Simulation summary

The (001) surface of Tl2CO3 (space group C2/m) (12.8 Å film) was studied in HSE06, where its surface energy per unit area equals 0.10 J/m^2.
Within BLYP, the (110) surface of AgAlO2 (space group I-42d) (10.5 Å film) (remark: doubtful: it includes the strain energy of another functional's geometry) is found to have a surface energy per unit area of 1.09 J/m^2.
The (10-11) surface of Mo3N2 (space group R-3c) (6.2 Å film) was studied in r²SCAN+SOC (remark: doubtful: it includes the strain energy of another functional's geometry), where its surface energy per unit area equals 2.12 J/m^2.
Within HSE06, Ru2PtCuAl2 (100) (space group Cmmm, no. 65) (film 8.3 angstroms in thickness) (remark: doubtful: it includes the strain energy of another functional's geometry) is found to have a surface energy per unit area of 2.30 J/m^2.
Within r²SCAN+SOC, Ag2In3Sn2 (110) (space group C2/m, no. 12) (film 8.4 angstroms in thickness) (remark: doubtful: it includes the strain energy of another functional's geometry) is found to have a surface energy per unit area of 0.35 J/m^2.
Within HSE06, LiO2 (001) (space group Pbca, no. 61) (film 11.0 angstroms in thickness) is found to have a surface energy per unit area of 0.30 J/m^2.
The (11-20) surface of MgTiN2 (space group R-3m) (4.5 Å film) was studied in PBEsol, where its surface energy per unit area equals 2.96 J/m^2.
Within r²SCAN+rVV10, Ni5O8 (100) (space group C2/m, no. 12) (film 13.5 angstroms in thickness) (remark: not the ground state) is found to have a surface energy per unit area of 0.96 J/m^2.
Within HSE06, the (001) surface of PdAu4Ag4 (space group I4/mmm) (4.0 Å film) (remark: doubtful: it includes the strain energy of another functional's geometry) is found to have a surface energy per unit area of 1.04 J/m^2.
Within OFR2, the (100) surface of Ti4Fe (space group I4/m) (14.1 Å film) (remark: doubtful: it includes the strain energy of another functional's geometry) is found to have a surface energy per unit area of 2.38 J/m^2.
ZrRhGa (10-10) (space group P-62m, no. 189) (film 18.7 angstroms in thickness) was studied in HSE12s (remark: doubtful: it includes the strain energy of another functional's geometry), where its surface energy per unit area equals 2.13 J/m^2.
Within r²SCAN, Pt2Ni5Ga2 (110) (space group C2/m, no. 12) (film 10.1 angstroms in thickness) is found to have a surface energy per unit area of 2.17 J/m^2.
SrH4N2 (001) (space group I41/amd, no. 141) (film 13.6 angstroms in thickness) was studied in optPBE-vdW, where its surface energy per unit area equals 0.46 J/m^2.
Au2Sb (0001) (space group P63/mmc, no. 194) (film 8.6 angstroms in thickness) was studied in r²SCAN, where its surface energy per unit area equals 1.11 J/m^2.
The (11-20) surface of Li3SmBi2 (space group P-3m1) (4.7 Å film) was studied in SevenNet-0 (machine-learned potential), where its surface energy per unit area equals 0.53 J/m^2.
The (100) surface of K2Sn3Te5 (space group C2/m) (20.4 Å film) was studied in BEEF-vdW (remark: doubtful: it includes the strain energy of another functional's geometry), where its surface energy per unit area equals 0.19 J/m^2.